Formula & Symmetry & System & Functional & Result \\
\hline
Al2PAs & R3m & +3% uniaxial strain along [0001], other dimensions held & DFT (PBE) & calculated smallest direct gap 1.878 eV \\
In$_2$Ga$_3$As$_3$Bi$_2$ & R3m, rhombohedral & on the lattice of In2Ga3As3Sb2 & DFT-LDA & avg. NN distance r$_{NN}$ 2.542 Å; average of the 4 shortest interatomic distances from the Bi site 2.749 Å \\